Relaxed structures from a DFT study of these cases:
- C on O's site with added H near the interface of amorphous HfO2 on amorphous InGa3Zn2O8
- C on O's site near the interface of amorphous HfO2 on amorphous InGa3Zn2O8

They can include metastable forms and reference structures, such as a clean host or a free molecule. Learned potentials proposed many of the starting structures, and made any amorphous part.

A periodic cell (CGa30Hf40In10O159Zn20, charge -2), relaxed in r2SCAN:
260
Lattice="11 0 0 0 11 0 0 0 25.96" pbc="T T T"
O 6.271 8.433 0.03
Ga 0.949 4.845 0.145
O 0.727 1.351 0.39
Ga 1.84 9.392 0.548
O 4.298 0.011 0.657
O 4.551 5.772 0.791
O 0.493 8.139 0.845
O 10.329 5.847 0.903
O 3.46 8.476 0.923
Zn 4.827 1.895 0.999
In 9.826 2.478 1.108
O 7.772 9.971 1.283
O 1.869 5.529 1.649
Zn 7.362 0.867 1.675
O 7.214 5.874 1.701
Zn 7.105 7.993 1.78
In 9.847 9.807 1.799
O 1.111 10.396 1.954
Ga 1.468 1.313 2.146
O 6.264 2.658 2.137
Zn 5.722 4.603 2.07
Ga 4.528 9.796 2.09
O 3.215 2.055 2.199
Ga 0.538 6.786 2.236
O 9.404 0.873 2.448
O 0.638 3.057 2.383
O 9.036 7.778 2.357
In 3.5 6.789 2.495
O 8.947 3.76 2.562
Ga 8.907 5.653 2.556
Zn 2.672 3.867 2.719
O 5.813 0.083 2.921
O 5.258 8.109 2.885
O 1.732 7.873 3.135
O 4.264 4.927 3.412
O 10.612 5.829 3.536
O 3.392 10.192 3.501
Zn 7.579 2.9 3.625
Zn 4.1 1.035 3.742
Ga 1.543 9.679 3.739
Ga 0.171 4.098 3.874
O 10.324 9.67 3.959
O 1.195 0.788 4.071
O 8.19 6.074 4.322
Ga 6.773 10.694 4.423
In 10.094 0.818 4.494
In 9.078 7.986 4.503
O 1.899 4.322 4.557
O 7.122 8.938 4.697
Ga 5.466 7.935 4.755
O 8.008 1.064 4.858
O 3.462 6.941 4.887
O 10.258 2.995 5.023
O 6.623 3.596 5.108
O 3.664 2.066 5.25
Ga 3.455 5.101 5.189
Ga 7.209 5.234 5.586
O 1.617 9.329 5.587
O 5.874 6.47 5.746
O 5.804 0.349 5.847
In 1.881 1.345 6.013
Zn 5.031 3 6.173
Ga 2.766 8.059 6.155
O 4.576 8.746 6.345
O 9.787 7.933 6.436
O 10.799 0.387 6.55
Ga 7.376 1.252 6.681
Zn 0.02 9.376 6.696
Ga 10.417 3.489 6.793
O 4.049 4.603 6.877
Ga 4.703 10.479 7.023
O 1.034 2.743 7.299
O 10.504 5.234 7.252
O 7.887 5.261 7.326
O 2.986 0.07 7.353
O 9.039 2.422 7.528
Zn 5.654 7.199 7.5
O 6.259 2.419 7.565
Ga 9.05 6.729 7.638
O 8.243 10.862 7.594
O 2.061 7.458 7.734
O 7.411 7.809 8.035
Ga 9.816 0.719 8.148
Zn 0.858 5.963 8.307
O 5.734 10.606 8.503
O 0.407 9.805 8.633
In 7.646 3.661 8.72
Ga 7.342 9.546 8.684
Ga 4.157 4.695 8.84
Ga 2.179 10.364 8.871
Zn 1.733 2.674 9.013
O 4.556 6.686 8.993
Zn 5.38 1.603 9.196
O 3.715 2.896 9.166
O 10.136 6.939 9.22
Ga 2.836 7.433 9.496
O 2.333 5.5 9.591
O 3.443 9.233 9.584
O 5.937 4.612 9.667
O 1.894 0.788 9.949
O 8.882 9.478 9.862
O 9.848 1.062 9.972
Ga 10.649 8.706 9.965
O 7.136 2.034 10.057
O 6.297 8.95 10.333
O 8.783 4.19 10.498
In 6.247 6.615 10.459
O 1.306 7.873 10.61
O 1.091 3.157 10.738
Ga 4.785 9.973 10.729
O 4.746 0.793 10.831
Ga 9.419 5.973 10.804
Ga 8.269 0.935 11.002
Zn 0.414 0.431 11.082
In 3.16 2.027 11.293
Ga 1.752 4.851 11.371
Ga 7.918 8.89 11.4
Zn 7.116 3.483 11.565
C 8.045 6.981 11.624
O 3.415 4.056 11.749
O 10.93 5.343 11.652
O 10.903 9.561 11.803
In 10.184 3.192 12.01
O 4.811 6.726 12.009
O 7.737 10.574 12.161
O 8.143 2.044 12.532
Ga 0.977 8.016 12.505
O 4.486 9.527 12.47
O 10.76 1.25 12.68
Ga 4.598 5.057 12.658
O 1.999 6.318 12.839
O 2.532 0.953 12.956
O 6.045 3.993 13.007
Zn 5.548 8.127 13.238
O 1.023 3.64 13.325
Zn 10.152 10.449 13.372
O 10.495 7.354 13.494
Zn 8.495 7.035 13.574
O 9.416 4.381 13.681
Zn 3.227 10.248 13.664
Hf 0.177 5.476 13.904
Hf 7.201 0.802 14.071
O 1.921 8.658 14.059
Hf 1.245 1.868 14.218
O 7.154 8.175 14.262
O 4.253 5.229 14.505
Hf 3.052 6.941 14.695
O 8.746 10.643 14.664
O 5.411 1.856 14.811
O 4.668 8.014 15.029
Hf 5.626 3.868 15.114
O 0.408 10.953 15.068
O 10.541 2.372 15.306
O 1.667 5.599 15.341
O 6.095 10.479 15.253
O 8.032 2.021 15.421
O 2.484 2.531 15.625
O 7.262 4.87 15.558
O 3.079 10.587 15.578
Hf 9.109 3.908 15.695
O 10.207 5.619 15.739
Hf 9.677 0.772 16.07
Hf 6.369 8.564 16.139
Hf 4.706 0.528 16.301
Hf 1.336 9.488 16.256
O 7.928 7.28 16.549
O 2.543 7.654 16.605
O 10.93 7.942 16.737
O 5.377 3.967 17.102
Hf 0.749 6.086 17.071
O 0.216 3.86 17.213
Hf 2.049 3.022 17.448
O 10.357 10.272 17.4
O 5.469 7.193 17.511
O 6.165 1.205 17.618
O 8.558 4.258 17.681
Hf 6.988 5.666 17.69
O 7.606 9.636 17.669
O 4.951 9.853 17.745
Hf 9.159 8.305 17.789
O 3.666 1.748 17.914
O 9.516 1.713 17.895
O 2.381 4.94 18.047
O 2.205 9.926 17.961
Hf 3.717 8.105 18.328
O 1.157 1.538 18.539
Hf 5.451 2.803 18.798
Hf 10.1 3.545 18.878
O 10.824 5.701 18.932
O 8.263 6.764 18.924
O 1.739 7.503 19.065
Hf 6.564 10.87 19.106
Hf 10.273 0.306 19.174
Hf 2.845 0.362 19.332
O 6.233 4.731 19.441
O 10.207 8.383 19.574
O 3.947 6.499 19.671
O 7.086 2.074 19.82
Hf 1.877 5.62 19.935
O 4.816 0.889 19.995
O 8.499 10.689 19.994
O 3.468 9.396 20.072
O 0.933 3.779 20.2
O 0.92 10.713 20.247
O 10.041 1.954 20.412
O 4.298 3.406 20.402
O 9.04 4.435 20.377
Hf 9.538 6.429 20.509
Hf 1.019 8.717 20.539
O 6.259 9.683 20.836
O 2.522 1.502 21.1
Hf 4.867 5.322 21.078
Hf 7.65 3.276 21.291
O 0.485 6.726 21.324
O 8.194 7.679 21.423
Hf 0.715 2.204 21.456
O 2.772 5.569 21.743
Hf 4.513 9.012 21.842
Hf 8.177 9.63 21.767
O 10.341 9.446 21.938
Hf 4.342 1.965 21.963
O 6.717 4.924 22.013
O 5.382 7.148 22.022
O 2.396 8.41 22.12
O 6.321 2.12 22.528
O 4.401 10.926 22.53
O 9.188 5.723 22.601
O 8.786 2.742 22.904
O 4.332 3.923 22.877
Hf 7.276 6.702 22.993
O 0.607 3.417 23.056
Hf 1.739 6.752 23.064
O 0.516 0.909 23.209
O 7.097 8.783 23.415
O 8.728 10.736 23.468
Hf 10.736 10.14 23.729
Hf 9.805 4.257 23.78
O 3.264 1.677 23.992
O 0.447 8.206 23.973
O 4.288 8.886 24.03
Hf 7.185 2.227 24.42
O 3.164 6.317 24.427
O 0.374 5.772 24.476
O 5.839 5.956 24.509
Hf 1.377 2.129 24.649
Hf 4.015 10.83 24.551
O 6.166 0.322 24.747
Hf 4.224 4.462 24.729
O 8.411 6.886 24.818
O 1.974 10.328 24.947
O 8.122 4.014 24.96
Hf 7.553 9.903 25.101
O 5.508 3.016 25.411
O 2.41 3.8 25.444
Hf 10.254 7.347 25.357
Hf 4.654 7.438 25.398
O 10.763 3.478 25.492
O 9.674 9.444 25.477
Zn 7.327 5.527 25.802
O 8.308 1.386 25.904

A periodic cell (CGa30Hf40In10O159Zn20), relaxed in r2SCAN:
260
Lattice="11 0 0 0 11 0 0 0 25.96" pbc="T T T"
O 6.328 8.389 0.006
Ga 0.883 4.839 0.208
O 0.631 1.308 0.358
Ga 1.833 9.336 0.562
O 4.304 10.982 0.648
O 4.528 5.74 0.722
O 0.605 7.992 0.778
O 10.287 5.822 0.945
O 3.483 8.459 0.91
Zn 4.781 1.883 0.998
In 9.721 2.448 1.081
O 7.71 9.963 1.333
Zn 7.287 0.857 1.726
O 1.847 5.503 1.687
O 7.183 5.869 1.724
Zn 7.099 7.976 1.804
In 9.791 9.832 1.844
O 1.025 10.349 1.924
Ga 1.391 1.29 2.119
O 6.247 2.608 2.132
Ga 4.518 9.775 2.095
O 3.152 2.016 2.156
Zn 5.754 4.56 2.169
O 0.58 3.032 2.349
Ga 0.515 6.77 2.269
O 9.067 7.788 2.331
O 9.337 0.881 2.47
O 8.902 3.734 2.549
In 3.474 6.774 2.467
Ga 8.896 5.62 2.554
Zn 2.635 3.828 2.683
O 5.245 8.082 2.862
O 5.769 0.057 2.977
O 1.703 7.873 3.141
O 4.227 4.903 3.358
O 3.334 10.172 3.455
Zn 7.602 2.836 3.65
O 10.593 5.799 3.556
Zn 4.042 1.003 3.703
Ga 1.498 9.675 3.735
Ga 0.149 4.061 3.861
O 1.165 0.773 4.048
O 10.297 9.673 3.989
O 8.175 6.079 4.301
In 10.08 0.815 4.526
O 1.882 4.247 4.53
In 9.078 7.966 4.506
Ga 6.758 10.681 4.469
Ga 5.475 7.904 4.718
O 7.122 8.916 4.673
O 3.448 6.903 4.846
O 8.005 1.044 4.912
O 10.21 2.988 5.017
O 6.545 3.648 4.982
Ga 3.424 5.064 5.133
O 3.662 2.006 5.23
Ga 7.217 5.21 5.575
O 1.61 9.33 5.583
O 5.888 6.457 5.727
O 5.858 0.289 5.942
In 1.881 1.325 6.01
Zn 5.053 2.957 6.092
Ga 2.752 8.034 6.101
O 4.561 8.717 6.291
O 9.777 7.92 6.449
O 10.829 0.377 6.571
Zn 0.011 9.366 6.689
Ga 7.443 1.194 6.774
Ga 10.385 3.469 6.79
O 4.024 4.559 6.795
Ga 4.709 10.415 7.044
O 10.549 5.227 7.215
O 1.02 2.744 7.281
O 7.959 5.167 7.28
O 3.01 0.059 7.358
Zn 5.67 7.25 7.432
O 6.277 2.425 7.48
O 9.069 2.352 7.547
Ga 9.115 6.632 7.609
O 2.049 7.458 7.699
O 8.326 10.776 7.685
O 7.452 7.687 8.104
Ga 9.884 0.701 8.22
Zn 0.905 5.931 8.267
O 5.75 10.385 8.535
O 0.391 9.831 8.649
Ga 4.169 4.686 8.696
Ga 7.436 9.44 8.708
In 7.679 3.636 8.809
O 4.563 6.716 8.898
Ga 2.176 10.385 8.864
Zn 1.676 2.71 9.001
Zn 5.426 1.619 9.073
O 3.68 2.901 9.085
O 10.19 6.925 9.227
Ga 2.875 7.433 9.424
O 5.897 4.585 9.462
O 2.376 5.5 9.561
O 3.429 9.234 9.573
O 7.241 1.822 9.742
O 1.902 0.82 9.935
Ga 10.729 8.689 9.982
O 8.934 9.298 10.032
O 9.918 1.038 10.076
In 6.309 6.52 10.247
O 9.079 4.18 10.324
O 6.418 8.845 10.364
Ga 4.897 9.952 10.542
O 1.364 7.856 10.59
O 4.823 0.762 10.667
O 1.158 3.192 10.778
Ga 9.517 5.952 10.758
Ga 8.25 1.155 11.005
In 3.309 2.054 11.095
Zn 0.492 0.477 11.157
Ga 1.864 4.906 11.345
Ga 7.863 9.132 11.519
O 0.025 5.375 11.704
C 7.917 6.461 11.746
O 3.471 4.016 11.776
O 0.052 9.621 11.808
In 10.307 3.153 11.944
O 4.886 6.594 11.87
O 7.659 10.805 12.197
O 4.714 9.493 12.337
O 8.363 2.2 12.527
Ga 1.174 8.105 12.46
Ga 4.784 4.941 12.568
O 7.718 7.67 12.618
Zn 7.748 4.721 12.724
O 2.077 6.354 12.814
O 2.9 1.045 12.86
O 0.084 1.312 12.899
Zn 5.656 7.969 13.011
O 6.115 3.882 13.255
O 1.121 3.732 13.448
Zn 10.32 10.491 13.389
O 10.685 7.5 13.469
Zn 3.514 10.304 13.497
O 9.47 4.345 13.71
Hf 0.203 5.531 13.836
O 2.234 8.707 13.947
Hf 7.425 1.024 14.03
Hf 1.764 2.029 14.132
O 4.197 5.243 14.362
Hf 3.16 6.924 14.61
O 8.814 10.764 14.637
O 5.017 7.85 14.833
O 5.717 1.87 14.952
Zn 9.649 7.851 14.996
O 0.218 10.39 15.115
Hf 5.271 3.81 15.246
O 6.159 10.457 15.21
O 8.572 2.186 15.324
O 1.619 5.756 15.31
O 3.044 10.886 15.346
O 3.157 2.877 15.471
O 10.058 5.898 15.644
O 7.058 4.917 15.695
O 0.702 1.811 15.845
Hf 8.93 4.164 15.791
O 8.098 8.063 16.035
Hf 9.949 0.782 16.075
Hf 1.65 9.476 16.092
Hf 4.761 0.535 16.273
Hf 6.185 8.709 16.303
O 2.724 7.693 16.531
O 10.938 8.069 16.699
O 10.986 3.998 16.957
Hf 0.665 6.147 17.057
Hf 1.895 2.947 17.173
O 5.286 3.955 17.25
O 4.698 9.699 17.378
O 9.887 10.369 17.54
O 5.498 7.14 17.552
O 6.038 1.109 17.733
O 8.44 4.251 17.734
O 3.518 1.753 17.866
O 9.592 1.823 17.857
Hf 6.767 5.498 17.876
Hf 9.021 8.49 17.866
O 2.063 10.145 17.863
O 2.174 4.814 17.983
O 7.275 9.519 18.067
Hf 3.688 8.021 18.381
O 1.065 1.773 18.662
O 8.194 6.778 18.672
Hf 5.272 2.736 18.895
Hf 10.111 3.61 18.86
O 10.757 5.715 18.872
O 1.69 7.496 18.967
Hf 10.193 0.448 19.232
Hf 2.699 0.463 19.341
Hf 6.575 10.986 19.39
O 6.152 4.639 19.564
O 3.87 6.375 19.633
O 10.137 8.364 19.568
O 6.99 2.048 19.86
Hf 1.817 5.601 19.909
O 4.678 0.899 20.023
O 3.465 9.385 19.976
O 8.496 10.773 20.15
O 8.898 4.471 20.245
O 0.841 10.704 20.183
O 0.764 3.9 20.315
Hf 9.473 6.432 20.444
O 9.901 2.064 20.467
O 4.156 3.405 20.463
Hf 0.939 8.71 20.523
O 6.238 9.778 21.037
O 2.379 1.567 21.148
Hf 4.752 5.292 21.218
Hf 7.631 3.287 21.31
O 0.426 6.735 21.26
O 8.097 7.657 21.319
Hf 0.587 2.309 21.54
O 2.685 5.577 21.74
Hf 4.418 9.028 21.852
Hf 8.21 9.592 21.86
O 5.332 7.171 21.995
O 10.347 9.43 21.96
Hf 4.205 1.996 22.056
O 6.644 4.888 22.056
O 2.33 8.407 22.076
O 9.154 5.67 22.441
O 6.224 2.133 22.508
O 4.215 10.938 22.517
O 4.247 3.971 22.93
O 8.694 2.826 22.967
Hf 7.281 6.656 22.959
O 0.479 3.482 23.135
Hf 1.667 6.74 23.082
O 0.468 0.929 23.228
O 7.311 8.671 23.531
O 8.752 10.743 23.512
Hf 10.745 10.14 23.78
Hf 9.649 4.392 23.917
O 3.185 1.693 24.03
O 0.373 8.177 23.962
O 4.314 8.898 24
Hf 7.105 2.183 24.411
O 3.14 6.361 24.393
O 0.346 5.772 24.51
O 5.836 5.962 24.478
Hf 3.94 10.83 24.557
O 6.088 0.28 24.655
Hf 1.28 2.184 24.669
O 8.544 6.452 24.716
Hf 4.163 4.484 24.827
O 1.928 10.254 24.941
O 8.057 3.872 25.138
Hf 7.542 9.973 25.172
O 5.432 2.982 25.398
Hf 10.224 7.34 25.399
Hf 4.677 7.45 25.373
O 10.696 3.487 25.53
O 2.351 3.816 25.485
O 9.652 9.392 25.531
Zn 7.217 5.447 25.837
O 8.211 1.222 25.868

A periodic cell (CGa30Hf40In10O159Zn20, charge +1, net moment 1 μB), relaxed in r2SCAN:
260
Lattice="11 0 0 0 11 0 0 0 25.96" pbc="T T T"
O 6.261 8.419 0.014
Ga 0.863 4.852 0.193
O 0.642 1.35 0.404
Ga 1.797 9.388 0.568
O 4.259 0.006 0.667
O 4.511 5.75 0.747
O 0.441 8.152 0.878
O 3.426 8.47 0.917
Zn 4.777 1.896 1.004
O 10.278 5.86 0.951
In 9.751 2.456 1.109
O 7.722 9.971 1.304
Zn 7.303 0.863 1.692
O 1.824 5.541 1.672
O 7.177 5.872 1.714
Zn 7.077 7.989 1.78
In 9.803 9.8 1.83
O 1.073 10.401 1.976
Ga 1.418 1.315 2.149
O 6.231 2.645 2.143
Zn 5.702 4.589 2.075
Ga 4.489 9.792 2.095
O 3.169 2.046 2.203
Ga 0.506 6.805 2.275
O 0.603 3.059 2.391
O 9.001 7.789 2.379
O 9.364 0.861 2.463
Ga 8.887 5.652 2.548
In 3.466 6.781 2.465
O 8.924 3.756 2.578
Zn 2.621 3.861 2.708
O 5.777 0.074 2.94
O 5.231 8.097 2.857
O 1.718 7.881 3.158
O 4.232 4.91 3.384
O 3.369 10.181 3.522
Zn 7.552 2.895 3.62
O 10.59 5.837 3.571
Zn 4.067 1.033 3.73
Ga 1.524 9.685 3.753
Ga 0.139 4.098 3.877
O 10.289 9.66 4.011
O 1.172 0.785 4.096
O 8.182 6.068 4.322
Ga 6.754 10.674 4.423
In 10.081 0.812 4.504
In 9.055 7.97 4.538
O 1.872 4.3 4.58
Ga 5.445 7.903 4.706
O 7.091 8.919 4.725
O 8.003 1.038 4.87
O 3.465 6.915 4.873
O 10.238 2.999 5.049
O 6.631 3.567 5.136
Ga 3.448 5.07 5.16
O 3.664 2.042 5.264
Ga 7.22 5.213 5.58
O 1.591 9.318 5.608
O 5.878 6.446 5.71
O 5.814 0.335 5.871
In 1.878 1.35 6.024
Ga 2.741 8.034 6.116
Zn 5.037 2.972 6.169
O 4.554 8.727 6.321
O 9.698 7.944 6.532
O 10.815 0.387 6.595
Ga 7.379 1.234 6.665
Zn 10.996 9.363 6.705
Ga 10.418 3.477 6.806
O 4.035 4.577 6.863
Ga 4.7 10.454 7.008
O 1.058 2.781 7.317
O 7.941 5.222 7.305
O 3.001 0.061 7.372
O 10.526 5.218 7.354
Zn 5.581 7.238 7.393
O 6.276 2.394 7.579
O 9.057 2.412 7.566
O 8.249 10.852 7.615
Ga 9.113 6.644 7.707
O 2.06 7.391 7.706
Ga 9.824 0.721 8.163
Zn 1.084 5.747 8.155
O 7.333 7.666 8.222
O 5.735 10.488 8.508
Ga 7.379 9.503 8.647
In 7.67 3.656 8.708
O 0.456 9.738 8.656
Ga 4.187 4.663 8.797
O 4.523 6.684 8.897
Ga 2.21 10.34 8.879
Zn 1.754 2.632 9.028
Zn 5.427 1.541 9.156
O 3.759 2.86 9.159
O 9.952 6.935 9.418
Ga 2.83 7.399 9.463
O 5.988 4.667 9.615
O 2.392 5.433 9.586
O 3.441 9.192 9.648
O 8.923 9.495 9.85
O 1.922 0.767 9.963
O 9.89 1.06 9.999
Ga 10.696 8.651 9.973
O 7.152 2.06 10.077
In 6.288 6.711 10.156
O 6.392 8.899 10.352
O 8.782 4.237 10.543
O 1.327 7.774 10.612
Ga 4.849 9.912 10.707
O 4.825 0.723 10.787
O 1.125 3.127 10.771
Ga 8.305 0.976 10.996
Ga 9.425 5.95 10.975
Zn 0.439 0.385 11.087
In 3.265 1.976 11.234
Ga 1.83 4.798 11.38
Ga 7.997 9.039 11.39
Zn 7.191 3.47 11.557
O 3.512 4.001 11.706
O 10.979 5.283 11.739
O 5.018 6.666 11.826
O 10.972 9.524 11.802
In 10.271 3.134 12.046
C 8.175 7.192 11.958
O 7.731 10.657 12.199
O 8.305 2.08 12.52
Ga 4.706 5.037 12.531
Ga 1.112 7.976 12.495
O 4.799 9.443 12.478
O 10.931 1.223 12.764
O 2.123 6.26 12.84
O 2.771 0.839 12.915
O 6.219 4.119 12.978
O 7.621 7.005 13.164
Zn 5.718 7.91 13.176
O 1.257 3.607 13.375
Zn 10.342 10.372 13.441
O 10.637 7.341 13.503
Zn 3.526 10.163 13.635
O 9.689 4.182 13.845
Hf 0.315 5.423 13.913
O 2.156 8.599 13.993
Hf 7.372 0.824 14.108
Hf 1.499 1.8 14.12
O 4.339 5.239 14.392
O 5.686 2.024 14.722
Hf 3.197 6.903 14.719
Zn 9.005 7.167 14.668
O 8.895 10.649 14.692
O 4.985 7.904 14.939
O 0.55 10.817 15.031
Hf 5.809 4.025 15.053
O 6.123 10.594 15.263
O 8.391 2.086 15.363
O 1.718 5.629 15.408
O 2.936 2.322 15.513
O 3.321 10.513 15.532
O 7.411 5.026 15.627
O 0.235 2.249 15.704
O 10.137 5.853 15.685
Hf 9.222 3.963 15.876
O 7.99 7.98 16.036
Hf 9.903 0.8 16.098
Hf 4.577 0.966 16.128
Hf 1.575 9.451 16.163
Hf 6.168 8.855 16.444
O 2.739 7.685 16.59
O 0.019 8.072 16.692
O 5.422 3.937 17.032
O 0 4.091 17.133
Hf 0.733 6.186 17.13
Hf 1.81 2.967 17.157
O 5.515 7.157 17.543
O 10.152 10.35 17.48
O 5.943 1.185 17.604
Hf 9.154 8.471 17.724
O 8.466 4.228 17.752
Hf 6.867 5.568 17.818
O 9.513 1.809 17.868
O 3.498 1.869 17.899
O 4.941 9.693 17.925
O 7.504 9.666 17.897
O 2.134 10.095 17.89
O 2.224 4.789 18.038
Hf 3.709 8.045 18.448
O 1.036 1.735 18.535
O 8.269 6.825 18.63
Hf 5.274 2.819 18.809
O 10.773 5.743 18.937
Hf 10.069 3.622 18.951
O 1.676 7.475 18.97
Hf 10.091 0.394 19.24
Hf 6.419 10.93 19.221
Hf 2.685 0.482 19.328
O 6.115 4.721 19.447
O 10.153 8.427 19.525
O 3.863 6.43 19.68
O 6.921 2.069 19.791
Hf 1.799 5.586 19.945
O 4.636 0.918 19.987
O 3.259 9.398 20.082
O 8.375 10.789 20.101
O 0.785 10.769 20.188
O 0.753 3.865 20.337
O 8.877 4.522 20.308
O 4.191 3.434 20.443
O 9.882 2.05 20.452
Hf 9.475 6.503 20.46
Hf 0.984 8.753 20.509
O 6.138 9.742 20.918
O 2.369 1.587 21.126
Hf 4.749 5.314 21.208
Hf 7.583 3.257 21.28
O 0.42 6.782 21.273
O 8.045 7.679 21.3
Hf 0.563 2.25 21.549
O 2.67 5.588 21.764
Hf 8.102 9.625 21.797
Hf 4.375 9.043 21.875
O 10.269 9.443 21.928
Hf 4.208 2.007 22.015
O 6.644 4.907 22.003
O 5.289 7.179 22.023
O 2.289 8.435 22.145
O 6.222 2.141 22.504
O 9.15 5.755 22.511
O 4.238 10.962 22.525
O 8.707 2.806 22.907
O 4.247 3.972 22.916
Hf 7.236 6.69 22.963
O 0.494 3.461 23.127
Hf 1.636 6.765 23.092
O 0.429 0.926 23.243
O 7.156 8.728 23.463
O 8.664 10.761 23.469
Hf 10.657 10.141 23.735
Hf 9.68 4.352 23.839
O 3.172 1.717 24.015
O 0.357 8.21 23.987
O 4.26 8.923 24.02
Hf 7.103 2.218 24.409
O 3.096 6.358 24.422
O 0.305 5.79 24.511
O 5.787 5.974 24.477
Hf 3.926 10.863 24.566
O 6.077 0.323 24.706
Hf 1.279 2.17 24.683
Hf 4.144 4.485 24.801
O 8.431 6.694 24.768
O 8.025 3.977 25.003
O 1.917 10.318 24.965
Hf 7.496 9.949 25.133
O 5.428 3.011 25.413
Hf 10.187 7.361 25.394
Hf 4.623 7.463 25.37
O 10.669 3.502 25.525
O 2.33 3.821 25.486
O 9.594 9.428 25.477
Zn 7.219 5.51 25.813
O 8.221 1.334 25.888
